| formula | symmetry | theory | remark | result |
|---|---|---|---|---|
| Sr3Ca4Sn3N2 | Cmmm | DFT (r2SCAN) | - | mean Bader basin volume V_Bader of Sr 19.9 Å3; mean Bader basin volume V_Bader of Ca 15.7 Å3; mean Bader basin volume V_Bader of Sn 50.0 Å3; mean Bader basin volume V_Bader of N 21.6 Å3 |
| FrAg2Br3 | Cmcm | hybrid DFT (HSE06) | - | theoretical VBM–CBM gap 3.2 eV |
| SrTiPd6 | #123 | DFT (r2SCAN) | - | 3d-projected electron count per Ti site in the occupied bands 2.6; occupied Ti 3d band centre relative to E_F -2.61 eV; 4d-projected electron count per Pd site in the occupied bands 9.4; occupied Pd 4d band centre relative to E_F -2.64 eV |
| Dy5(BO3)2F9 | #15 | DFT (r2SCAN) | - | B–O nearest-neighbor distance 1.37 Å; Dy–F nearest-neighbor distance 2.21 Å |
| Ba2Ru3O9 | #197 | DFT (r2SCAN) | - | size of the Ru NMR quadrupolar coupling C_Q 42.3 MHz; frequency of the uppermost Ru NQR line 12.2 MHz |
| SrCuGaGe2 | #119 | DFT (r2SCAN) | - | strontium electric field gradient (V_zz) 1.53 ×10²¹ V/m²; Sr-site field-gradient asymmetry parameter 0.00; size of the Sr NMR quadrupolar coupling C_Q 11.3 MHz; frequency of the uppermost Sr NQR line 1.88 MHz; copper electric field gradient (V_zz) -2.07 ×10²¹ V/m²; Cu-site field-gradient asymmetry parameter 0.00 |
| WPtAu | P4/nmm | DFT (r2SCAN) | - | mean Bader basin volume V_Bader of W 14.6 Å3; mean Bader basin volume V_Bader of Pt 16.8 Å3; mean Bader basin volume V_Bader of Au 17.2 Å3 |
| LiTlAgBr3 | #11 | r2SCAN+rVV10 | - | theoretical smallest valence-to-conduction band separation at the same k-point 2.64 eV; theoretical band-gap energy (incl. SOC) 2.51 eV |
| Cs2Cd2SnTe4 | #12 | r2SCAN+rVV10 shifted to the HSE06 gap | - | refractive index at 589 nm at 8° to the c axis 3.02; RI at 589 nm (along b) 3.25; refractive index at 589 nm nearly normal to the bc plane 3.39 |
| HfRh2Sn2 | #59 | DFT (r2SCAN) | - | wavelength of the dip in R(λ) 520 nm; reflectivity at the dip wavelength 41 % |
| Ca8Sn2Ge | #12 | DFT (r2SCAN) | metallic, and in good metals electrons carry most of the heat | B/G 1.78; compressional wave velocity 4.06 km s⁻¹; transverse elastic wave velocity v_t 2.30 km s⁻¹; average speed of sound 2.56 km s⁻¹; T_Debye 239 K; minimal lattice thermal conductivity (k_min) 0.47 W m-1 K-1 |
| SrPd5Bi2 | #71 | DFT (r2SCAN) | - | density of states at the Fermi level 0.47 per eV per atom |